Crystal	Symmetry	Case	Functional	Remark	Result
zinc-blende GaP	F-43m	Ta on Ga's site, charge +2, atom: P with 1 Ta at 2.39 Å and 3 Ga at 2.44 Å, 2.4 Å from the defect	PBEsol ΔSCF on r2SCAN geometries	such values missed their lab check, which had only other elements; one k-point can split like atoms by about 0.3 eV	core-level P 2p binding-energy shift (relative to the perfect crystal) 0.60 eV
zinc-blende InP	F-43m, no. 216	Be dopant on an In site (Be_In), charge -1, atom: P with 1 Be at 2.24 Å and 3 In at 2.56 Å, 2.2 Å from the defect	r2SCAN ΔSCF	such values missed their lab check, which had only other elements; one k-point can split like atoms by about 0.3 eV	core-level P 2p binding-energy shift (relative to the perfect crystal) -0.36 eV; initial-state part of the P 2p shift (relative to the perfect crystal) -0.40 eV; final-state (screening) part of the P 2p shift (relative to the perfect crystal) 0.04 eV